DFT results

Q: What does r2SCAN meta-GGA give for an In atom (bonded to 5 O; 3.77 Å from the defect) at an O vacancy (charge +2; the missing O was bonded to 2 In, 1 Ga and 1 Zn; nearest metals Zn at 2.2 Å, In at 2.5 Å, In at 2.6 Å, Ga at 3.0 Å and Ga at 3.3 Å) in low-density amorphous structure of InGaZnO4 at 5.53 grams per cubic centimetre (remark: not checked against measurements; a learned potential made the glass; includes a lasting rearrangement of the glass; without the cell's charged background, about 0.2 eV higher per unit of positive charge; with the core hole its sign may differ)?
A: The initial-state In 1s binding-energy shift (relative to its element's mean in the defect-free film) is -0.12 eV and the initial-state In 1s binding-energy shift (relative to the same atom without the defect) is -0.18 eV.